Computed values

crystal; case; theory; remark; defect level (-2/-4) above EV of germanium [eV]; separation of the Ge conduction-band bottom from the -2/-4 charge-state transition level, E_CBM − ε [eV]; (-2/-4) charge transition level above the a-Al₂O₃ VBM [eV]; Ec − E(-2/-4), amorphous Al₂O₃ [eV]
a Ge vacancy near the interface of Al2O3 on Ge(001); 0.6 Å into the Ge from interface 1, the upper (001) face of Ge against Al2O3, at a site bonded to 2 Ge + 2 O; HSE06; "one site in one model; the defect moves or rebonds away from this site; includes a wider rearrangement of the stack; its rebonding leaves an atom further out short of a bond; not converged with the cell's size; this method missed its lab check"; 0.62; 0.05; 2.90; 2.54